Calculations on a Pm-3m TiTc(110)/Pnnm FeP2(010) stack with r2SCAN+rVV10 with HSE06 band edges (remark: this method failed a lab check: a barrier's change between two metals on one substrate) yield an electron barrier of 0.36 eV and a hole barrier of 1.26 eV. With r2SCAN+rVV10, we obtain for the Pd(111)/HfSiO4(101) interface a spacing of 2.28 Å. With HSE06 + spin-orbit coupling, we obtain for the InP/In0.75Ga0.25As interface, pseudomorphic on In0.625Al0.375As(110) an electron barrier from the first layer into the second of -0.363 eV, a hole barrier from the first layer into the second of -0.472 eV, a calculated first layer's gap of 1.286 eV and a calculated second layer's gap of 0.451 eV. With r2SCAN+rVV10, we obtain for Ni(001) on Ta-ended Ta2N(10−11) (ε-Fe2N structure) (remark: this method failed its lab check) a work of separation of 5.21 J/m², a work of adhesion (at most twice the metal's surface energy) of 5.21 J/m² and a contact angle of 38 degrees. With r2SCAN with HSE06 band edges, we obtain for Tl3Ni in contact with amorphous SiO2 (remark: a learned potential made the glass; doubtful) a hole barrier of 5.542 eV. Calculations on largely disordered Sr3Rh in contact with amorphous HfO2, interfacial oxygen 7 nm⁻² with r²SCAN (remark: a learned potential made the glass; this method failed its lab check) yield an effective work function of 3.347 eV. Calculations on a Fm-3m La(111)/P6_3mc ZnO(0001)A stack with r2SCAN+rVV10 with HSE06 band edges (remark: this method failed a lab check: a barrier's change between two metals on one substrate) yield an electron barrier of 0.28 eV and a hole barrier of 2.24 eV. With r2SCAN+rVV10, we obtain for the Pm-3m RbGeI3(100)/Pm-3m PbTiO3(100) interface a work of separation of 0.52 J/m², a shortest distance across of 1.95 Å and an interface dipole of 1.91 eV. With r2SCAN+rVV10, we obtain for P6/mmm TaB2(10-11) on C2/c Y2SiO5(20-1) a shortest distance across of 1.50 Å and an interface dipole of 1.22 eV. Calculations on β-In0.5Ga1.5O3/β-Al0.25In0.5Ga1.25O3 on β-Al0.25In0.5Ga1.25O3(001) with a dielectric-dependent hybrid + spin-orbit coupling (remark: this method failed a lab check: barrier for holes) yield a hole barrier from the first layer into the second of -0.073 eV. Calculations on Si-site In at the interface of TiSi2(311) (C54 structure) with silicon (111) (1.3 x 10^14 cm^-2) with r²SCAN (remark: the contact is strongly strained; the reference site may not be converged; an idealized interface; this method failed its lab check) yield a segregation energy (from the interior of Si) of -1.37 eV, a segregation energy (from the interior of C54-TiSi2) of -1.18 eV and a partition energy (inside C54-TiSi2 less inside Si) of -0.19 eV. Calculations on Mo(110) on SiO2(111) (α-cristobalite structure) with r2SCAN+rVV10 yield a spacing of 1.37 Å. Calculations on Al(001)/GaAs(001) interface with As termination and Ge on the Ga site (1.56 x 10^14 cm^-2) with r²SCAN (remark: the Fermi level reaches a band edge; an idealized interface; this method failed its lab check on Si and Ge) yield a shift of the electron barrier (doped less clean) of -0.43 eV. With r2SCAN+rVV10 with HSE06 band edges, we obtain for a C2/m CuAl(11-2)/I-42d AgInS2(101) stack (remark: this method failed a lab check: a barrier's change between two metals on one substrate) an electron barrier of 0.12 eV and a hole barrier of 1.33 eV. Calculations on monolayer Sb2Te3 on NbC(100) with r2SCAN+rVV10 with HSE06 band edges (remark: the sheet didn't stay whole; this method failed a lab check: a barrier's change between two contacts, against spectra) yield an electron barrier of -0.356 eV and a hole barrier of 1.09 eV. With r²SCAN, we obtain for the interface between NiSi2 and InGaP2(001) an interface energy of 0.26 J/m².